First-principles data

single H atom bound to the Al/Co-terminated CoAl(110) slab already bearing 6.6 Cl adatoms per nm², supercell area of 0.91 nm² by rev-vdW-DF2 → shortest H–Co bond length between adsorbate and surface 1.66 Å, shortest H–Al bond length between adsorbate and surface 1.82 Å